First-principles data

At the r²SCAN level, a (001)-oriented surface of triclinic Ge₂Mn₁₃ [P1̄, No. 2] (remark: on (001), next to Mn) shows a r2SCAN activation energy for dissociation of adsorbed H₂O of 0.45 eV, an adsorption energy ΔE_ads of H₂O dissociated into neighboring fragments, calculated with r2SCAN of -2.01 eV and a r2SCAN saddle-point energy for H₂O dissociation of -0.274 eV.

According to r²SCAN, a (0001)-oriented surface of hexagonal AuZnZr [P6₃/mmc, No. 194] (remark: on (0001), O next to Zr, H to Au and Zr) has a r2SCAN activation energy for dissociation of adsorbed H₂O of 0.48 eV, a r2SCAN saddle-point energy for H₂O dissociation of -0.557 eV and an adsorption energy ΔE_ads of H₂O dissociated into neighboring fragments, calculated with r2SCAN of -1.47 eV.

According to r²SCAN, the (010) surface of TaNb2Mo2 [Cmcm] (remark: on the Nb side of (010), nearest to Nb) has a r2SCAN activation energy for dissociation of adsorbed H₂O of 0.18 eV, an adsorption energy ΔE_ads of H₂O dissociated into neighboring fragments, calculated with r2SCAN of -2.97 eV and a r2SCAN saddle-point energy for H₂O dissociation of -0.432 eV.

According to r²SCAN, a (100)-oriented surface of tetragonal CaLa₂Sb₂ [P4/mbm, No. 127] (remark: on (100), next to Ca and La) has a r2SCAN activation energy for dissociation of adsorbed H₂O of 0.05 eV, an adsorption energy ΔE_ads of H₂O dissociated into neighboring fragments, calculated with r2SCAN of -3.46 eV and a r2SCAN saddle-point energy for H₂O dissociation of -0.821 eV.